{"formula": "tetragonal NaKS", "sg": "P4/nmm", "case": "temperature: 300", "xc": "Boltzmann equation in PET-MAD (on a structure that the potential relaxed and DFT didn't)", "phonon mean-free-path at a normalised accumulated thermal conductivity of 0.5 at 300 K (Peierls–Boltzmann equation, ML interatomic potential) [nm]": 9.7}
{"formula": "rhombohedral YTlB2O6", "sg": "R-3", "case": "temperature: 300", "xc": "Boltzmann equation in PET-MAD (on a structure that the potential relaxed and DFT didn't)", "phonon mean-free-path at a normalised accumulated thermal conductivity of 0.5 at 300 K (Peierls–Boltzmann equation, ML interatomic potential) [nm]": 30.3}
{"formula": "rhombohedral PtBaB2O6", "sg": "R-3", "case": "temperature: 300", "xc": "Boltzmann equation in PET-OMat (on a structure that the potential relaxed and DFT didn't)", "phonon mean-free-path at a normalised accumulated thermal conductivity of 0.5 at 300 K (Peierls–Boltzmann equation, ML interatomic potential) [nm]": 50.0}
{"formula": "orthorhombic PtGeSe", "sg": "Pca21", "case": "temperature: 300", "xc": "Boltzmann equation in PET-MAD (on a structure that the potential relaxed and DFT didn't)", "phonon mean-free-path at a normalised accumulated thermal conductivity of 0.5 at 300 K (Peierls–Boltzmann equation, ML interatomic potential) [nm]": 110.8}
{"formula": "rhombohedral GaScF6", "sg": "R-3", "case": "temperature: 300", "xc": "Boltzmann equation in PET-MAD (on a structure that the potential relaxed and DFT didn't)", "phonon mean-free-path at a normalised accumulated thermal conductivity of 0.5 at 300 K (Peierls–Boltzmann equation, ML interatomic potential) [nm]": 8.7}
{"formula": "tetragonal BiYOSe2", "sg": "P4/nmm", "case": "temperature: 300", "xc": "Boltzmann equation in PET-MAD (on a structure that the potential relaxed and DFT didn't)", "phonon mean-free-path at a normalised accumulated thermal conductivity of 0.5 at 300 K (Peierls–Boltzmann equation, ML interatomic potential) [nm]": 6.6}